Q: What does HSEsol give for the trigonal Cd1 Cl6 In1 Ti1(112̄0) surface in P312 (6.6 Å slab)?
A: The total magnetic moment per atom is 0.11 Bohr magnetons per atom.

Q: What does MS-B86bl give for the rhombohedral Br6 Na3 Sm1(112̄0) surface in R3̄ (3.7 Å slab)?
A: The total magnetic moment per atom is 0.50 Bohr magnetons per atom.

Task: estimate the r2SCAN meta-GGA result for the LiTiSi₂O₆ pyroxene(001) surface (5.0 Å slab).
Answer: total magnetic moment per atom 0.10 Bohr magnetons per atom

Task: estimate the HSE12s result for a (100) film of Co3Si (about 8 Å thick, with Ni for the outermost Co).
Answer: total magnetic moment per atom 1.02 Bohr magnetons per atom

Task: estimate the r2SCAN meta-GGA result for Nb3VO8 in C2/m.
Answer: total magnetic moment per atom 0.16 Bohr magnetons per atom

Task: estimate the PBEsol+SOC result for NiSiO3 in C2/c.
Answer: total magnetic moment per atom 0.40 Bohr magnetons per atom

Task: estimate the DFT (PBEsol) result for U2O2Te in I4/mmm.
Answer: total magnetic moment per atom 1.19 Bohr magnetons per atom

Q: What does HSE06 hybrid DFT give for orthorhombic Ca1 Ni2 O5 in Pmmn?
A: The total magnetic moment per atom is 0.25 Bohr magnetons per atom.